Calculated properties

Q: What does MGGAC give for a (100) slab of YScSb2 in Pmmn (8.4 Å film)?
A: The density of states within about 0.2 eV of the Fermi level is 0.100 states/eV per atom.

Q: What does r²SCAN give for a (010) film of VNi2Ge (about 8 Å thick (on the ordered crystal's own axes), with Pt for the outermost Ni)?
A: The density of states within about 0.2 eV of the Fermi level is 0.667 states/eV per atom.

Task: estimate the rev-vdW-DF2 result for a thin film exposing the (110) face of MgYPt2 (about 7 Å thick, with In for the outermost Mg).
Answer: density of states within about 0.2 eV of the Fermi level 0.360 states/eV per atom

Q: What does r²SCAN+SOC give for a (100) slab of BiSb3Te6 in Imm2 (6.5 Å film) (remark: doubtful)?
A: The density of states within about 0.2 eV of the Fermi level is 0.364 states/eV per atom.

Task: estimate the MVS result for the (110) surface of TiMnRuSn in F-43m (4.3 Å film) (remark: doubtful).
Answer: density of states within about 0.2 eV of the Fermi level 0.540 states/eV per atom, spin polarisation near the Fermi level 0.54 % and largest spin moment on one atom 3.644 μB

Q: What does HSE06 give for SrY4Se5 in C2/m?
A: The density of states within about 0.2 eV of the Fermi level is 0.337 states/eV per atom.

Task: estimate the rMS-RPBEl result for MnIr5 in Cmmm.
Answer: density of states within about 0.2 eV of the Fermi level 0.813 states/eV per atom, spin polarisation near the Fermi level 26.00 % and largest spin moment on one atom 2.824 μB

Q: What does HSE06 give for a (110) slab of MgLa2Al in Fm-3m (5.4 Å film)?
A: The density of states within about 0.2 eV of the Fermi level is 1.264 states/eV per atom.

Task: estimate the N12 result for the (10-10) surface of Sc4AgCu2Ga in R-3m (6.7 Å film).
Answer: density of states within about 0.2 eV of the Fermi level 1.071 states/eV per atom

Task: estimate the r²SCAN result for a (110) slab of Y2ScZn in P4mm (7.3 Å film).
Answer: density of states within about 0.2 eV of the Fermi level 1.633 states/eV per atom

Q: What does r²SCAN give for LaHfGe3 in P63/mmc?
A: The density of states within about 0.2 eV of the Fermi level is 0.218 states/eV per atom.

Task: estimate the r²SCAN result for the (100) surface of Pd5Zn2Al in I4/mmm (8.0 Å film).
Answer: density of states within about 0.2 eV of the Fermi level 0.326 states/eV per atom

Task: estimate the HSE06 result for a (100) slab of BaIrPdIn2 in P4/nmm (9.3 Å film).
Answer: density of states within about 0.2 eV of the Fermi level 0.431 states/eV per atom

Task: estimate the r²SCAN result for a (110) slab of MgLaCuZn in F-43m (12.2 Å film).
Answer: density of states within about 0.2 eV of the Fermi level 0.549 states/eV per atom

Q: What does PBEsol give for the (010) surface of Ta5Pt in Cmmm (6.7 Å film)?
A: The density of states within about 0.2 eV of the Fermi level is 1.149 states/eV per atom.

Task: estimate the r²SCAN+rVV10 result for a (100) slab of Y4Al2O in I4/mmm (4.5 Å film).
Answer: density of states within about 0.2 eV of the Fermi level 0.781 states/eV per atom

Task: estimate the r²SCAN result for a (10-11) slab of Ru2Pt3 in R-3m (7.0 Å film).
Answer: density of states within about 0.2 eV of the Fermi level 1.195 states/eV per atom

Q: What does HISS give for a (001) slab of Ti2TaGe6 in C222 (13.5 Å film)?
A: The density of states within about 0.2 eV of the Fermi level is 0.451 states/eV per atom.

Q: What does r²SCAN give for the (11-20) surface of HfZrCSb in P-3m1 (6.8 Å film)?
A: The density of states within about 0.2 eV of the Fermi level is 0.438 states/eV per atom.

Task: estimate the r²SCAN result for a thin film exposing the (110) face of TiTaMnIr (about 9 Å thick, with Co for the outermost Ir) (remark: doubtful).
Answer: density of states within about 0.2 eV of the Fermi level 0.587 states/eV per atom, spin polarisation near the Fermi level -45.18 % and largest spin moment on one atom 2.606 μB

Task: estimate the PBEsol result for a (110) slab of HfTi2V2N5 in I4/mmm (6.3 Å film).
Answer: density of states within about 0.2 eV of the Fermi level 0.632 states/eV per atom

Task: estimate the r²SCAN+SOC result for Nb3B2 in P4/mbm.
Answer: density of states within about 0.2 eV of the Fermi level 0.252 states/eV per atom

Q: What does r²SCAN give for the (110) surface of Ti6C3O2 in C2/m (13.0 Å film)?
A: The density of states within about 0.2 eV of the Fermi level is 0.433 states/eV per atom.

Q: What does HSEsol give for a (100) slab of MgLaCu2Al in I-4m2 (8.3 Å film) (remark: doubtful)?
A: The density of states within about 0.2 eV of the Fermi level is 0.646 states/eV per atom.

Q: What does HSE06 give for a (10-10) slab of HfAuAl in P-62m (5.8 Å film)?
A: The density of states within about 0.2 eV of the Fermi level is 0.730 states/eV per atom.

Task: estimate the HISS result for the (11-20) surface of Fe2CoNi in R3m (7.4 Å film) (remark: doubtful: the cells may differ in a second way, such as a distortion that only some of them made, so their differences needn't come from the stated change).
Answer: density of states within about 0.2 eV of the Fermi level 0.168 states/eV per atom and spin polarisation near the Fermi level 44.06 %

Q: What does PBEsol give for Zr2ZnSi in Amm2?
A: The density of states within about 0.2 eV of the Fermi level is 0.616 states/eV per atom, the mean Fermi velocity is 3.772 10⁵ m/s, the shear modulus (Hill average) is 80.25 GPa, the Young's modulus (Hill average) is 200.8 GPa, the Poisson's ratio (Hill average) is 0.251 and the longitudinal speed of sound in a polycrystal is 6.152 km/s.

Task: estimate the PBEsol result for the (010) surface of PdAu2Sn2Sb2 in C2/m (10.6 Å film).
Answer: density of states within about 0.2 eV of the Fermi level 0.464 states/eV per atom

Q: What does r²SCAN give for a (010) slab of ZrCuGa in Pnma (8.3 Å film)?
A: The density of states within about 0.2 eV of the Fermi level is 0.815 states/eV per atom.

Task: estimate the PBEsol result for Sr2Pt2Al3 in C2/m.
Answer: density of states within about 0.2 eV of the Fermi level 0.410 states/eV per atom

Task: estimate the r²SCAN+SOC result for a (110) slab of Y4ZnAl3 in P4/mmm (12.4 Å film).
Answer: density of states within about 0.2 eV of the Fermi level 0.566 states/eV per atom

Q: What does r²SCAN give for a (001) slab of Mg5TiIr6 in Immm (6.5 Å film)?
A: The density of states within about 0.2 eV of the Fermi level is 0.725 states/eV per atom.